Calculations on the orthorhombic TaPt3(100) surface (Pmmn) (9.1 Å slab) with GGA-PBEsol yield a density of states N(E) averaged over approximately EF ± 0.2 eV of 0.585 states/eV per atom. Calculations on the (010) surface of CoFe (P21/m) (11.8 Å film) with AM05 (remark: doubtful: it includes the strain energy of another functional's geometry) yield a γ_surf of 2.87 J/m². With DFT-LDA, we obtain for the (11-20) surface of AlCu (P-6m2) (11.0 Å film) a theoretical band gap Eg of 0.00 eV. Measurements on bulk AlCu (C2/m) find a band gap of 0 eV (metallic, no gap). With GGA-PBE, we obtain for the (010) surface of CoCuSi2 (Pmn21) (10.3 Å film) a workfunction of 4.57 eV.